r²SCAN with HSE06 band edges run on BeCu2S4Si (I-42m, No. 121), Be-on-Cu antisite finished: unpaired-electron count n_unp at a net charge of +1 = 0.00, unpaired-electron count n_unp at a net charge of 0 = 1, unpaired-electron count n_unp at a net charge of -1 = 0.00
r²SCAN+rVV10 run on Li2Sn(OH)6·2H2O (P2_1/c, No. 14) finished: exfoliation energy per unit area = 35.9 meV/Å^2, energy per atom required to isolate a layer from the bulk = 54 meV atom⁻¹, exfoliation energy E_exf with the layer frozen at its bulk geometry = 46.4 meV/Å^2